Computed values

We ran r2SCAN on Sc2ZrSe in Cmcm and found that its plasma frequency is 3.19 eV, its rms Fermi velocity is 3.16 ×10⁵ m/s, its resistivity times mean free path is 16.2 ×10⁻¹⁶ Ω m², its lowest plasma frequency is 1.61 eV, its highest plasma frequency is 4.21 eV and its resistivity times mean free path along best axis is 10.0 ×10⁻¹⁶ Ω m².
When Sr2PtCuN in P4/mmm is calculated with r2SCAN, the plasma frequency is 1.47 eV, the rms Fermi velocity is 2.79 ×10⁵ m/s, the resistivity times mean free path is 67.7 ×10⁻¹⁶ Ω m², the lowest plasma frequency is 1.19 eV, the highest plasma frequency is 1.92 eV and the resistivity times mean free path along best axis is 40.6 ×10⁻¹⁶ Ω m².
When Ni3Zn in Cmmm is calculated with r2SCAN, the plasma frequency is 5.82 eV, the rms Fermi velocity is 4.34 ×10⁵ m/s, the resistivity times mean free path is 7.05 ×10⁻¹⁶ Ω m², the lowest plasma frequency is 5.12 eV, the highest plasma frequency is 6.36 eV and the resistivity times mean free path along best axis is 5.37 ×10⁻¹⁶ Ω m².
When Y5AuAl4 in P4/mmm is calculated with r2SCAN, the plasma frequency is 3.16 eV, the rms Fermi velocity is 4.46 ×10⁵ m/s, the resistivity times mean free path is 24.5 ×10⁻¹⁶ Ω m², the lowest plasma frequency is 2.03 eV, the highest plasma frequency is 3.59 eV and the resistivity times mean free path along best axis is 18.7 ×10⁻¹⁶ Ω m².
We ran r2SCAN on VRh6Ir2 in C2/m and found that its plasma frequency is 5.39 eV, its rms Fermi velocity is 4.01 ×10⁵ m/s, its resistivity times mean free path is 7.52 ×10⁻¹⁶ Ω m², its lowest plasma frequency is 4.25 eV, its highest plasma frequency is 7.03 eV and its resistivity times mean free path along best axis is 4.72 ×10⁻¹⁶ Ω m².
When Y2Pt4CuAs3 in P-4m2 is calculated with r2SCAN, the plasma frequency is 3.63 eV, the rms Fermi velocity is 4.44 ×10⁵ m/s, the resistivity times mean free path is 18.1 ×10⁻¹⁶ Ω m², the lowest plasma frequency is 2.70 eV, the highest plasma frequency is 4.01 eV and the resistivity times mean free path along best axis is 15.2 ×10⁻¹⁶ Ω m².
When Sc5Zn24 in I-43m is calculated with r2SCAN, the plasma frequency is 3.05 eV, the rms Fermi velocity is 4.50 ×10⁵ m/s and the resistivity times mean free path is 28.2 ×10⁻¹⁶ Ω m².
We ran r2SCAN+rVV10 on CsCuAm2S4 in Cmcm and found that its plasma frequency is 1.35 eV, its rms Fermi velocity is 1.70 ×10⁵ m/s, its resistivity times mean free path is 49.4 ×10⁻¹⁶ Ω m², its lowest plasma frequency is 0.88 eV, its highest plasma frequency is 1.64 eV and its resistivity times mean free path along best axis is 36.0 ×10⁻¹⁶ Ω m².